{"compound": "Ga₃Al₂N₂P₃", "space_group": "Cm", "system": "C_N center (next to 2 Al and 2 Ga), substitution level 1/6", "method": "r2SCAN", "lattice constant a [Å]": 12.02, "lattice constant b [Å]": 3.496, "lattice constant c [Å]": 8.800, "mean distance from the doped site to its 4 nearest neighbours [Å]": 1.987, "change in volume per atom [%]": 0.446}
{"compound": "SrTeH6", "space_group": "C2/m", "method": "PBEsol", "density [g/cm³]": 2.237, "mean distance to the nearest neighbour [Å]": 1.991, "lattice constant b [Å]": 6.142, "lattice constant c [Å]": 6.152, "β of the conventional cell [°]": 125.2, "mean distance from H to its nearest neighbour [Å]": 1.931}
{"compound": "CdSn₂O₂Br₂", "space_group": "C2/m", "system": "freestanding sheet, thickness 1 layer", "method": "HSE12s", "electron affinity [eV]": 3.1}
{"compound": "Cu₅Al₄", "space_group": "I4/mmm", "method": "PBEsol", "bulk modulus [GPa]": 129}